Task: estimate the rSCAN result for Asᵢ⁰ in InGa₃Al₂As₆ [P1] (24-atom supercell, elemental reference states) (remark: doubtful: it includes the strain energy of another functional's geometry).
Answer: formation energy 3.4 eV

Task: estimate the HSE12 result for the KCNSe(010) surface [P2₁/c] (3.7 Å thick layer).
Answer: EA 1.3 eV

Task: estimate the r2SCAN meta-GGA result for Sc₃NiAl₅ [P6̄2m].
Answer: heat of formation -0.6 eV per atom

Task: estimate the HSE12 result for K₄RhO₅ [I4].
Answer: computed width of the largest electronic gap close to EF 2.543 eV, computed gap between the highest occupied and lowest unoccupied levels 2.543 eV and maximum site-projected spin moment 1.347 μ_B

Task: estimate the PBEsol+DMFT result for Cuᵢ⁰ in MnGeCl₄ [C2/m] (36-atom simulation cell).
Answer: max. long-lived d moment (PM state) 4.870 μ_B and maximum short-time (τ = 0) d-shell moment 4.883 μ_B

Task: estimate the HSE06 hybrid DFT result for Rh_Sc (8-fold site) in Sc₅Si₃ [P6₃/mcm] (sublattice concentration 1/20) (remark: doubtful: it includes the strain energy of another functional's geometry).
Answer: substitution energy 0.1 eV

Q: What does r2SCAN meta-GGA give for Ag_Sn⁰ in Ag₂CuSnSe₄ [I4̄2m] (32-atom supercell, elemental reference states)?
A: The formation energy is 2.1 eV.

Q: What does HSE06 hybrid DFT give for a neutral Ge interstitial in SnGeSi6 [P3m1] (32-atom cell, from the pure elements) (remark: doubtful: it includes the strain energy of another functional's geometry)?
A: The formation energy is 3.8 eV.